DFT results

LiTaSe2 (space group P-6m2)
functional: PET-OMat-S+D3(BJ) (machine-learned potential)
E<sub>form</sub>: -0.97 eV/atom

V<sub>4</sub>C<sub>3</sub> (space group C2/m)
functional: LDA
remark: doubtful: it includes the strain energy of another functional's geometry
relative energy vs. the Cmmm polymorph: 30.70 meV atom⁻¹

ordered ZnS0.25Se0.25Te0.5 (space group R3m, #160)
functional: r²SCAN
E<sub>form</sub>: -0.69 eV/atom

MgY<sub>2</sub>Rh<sub>2</sub> (space group Immm), external pressure of 6 GPa
functional: LDA
DOS within ~0.2 eV of E<sub>F</sub>: 0.519 states/eV per atom

YGaCO (space group R-3m)
functional: MACE-MPA-0 (machine-learned potential)
E<sub>form</sub>: -1.38 eV/atom

trichromium silicide (space group Fm-3m), -1.6% strain applied along the [001] axis
functional: GGA-PBEsol
remark: without LO-TO splitting
top zone-centre optical mode: 392 cm^-1

CaAg2 (space group Imma), -1.5% biaxial strain in the (010) plane
functional: HSE06
theoretical band-gap energy: 0.00 eV

Na<sub>2</sub>BaSnBr<sub>6</sub> (space group R3)
functional: r²SCAN+SOC
volume: 34.4 Å^3/atom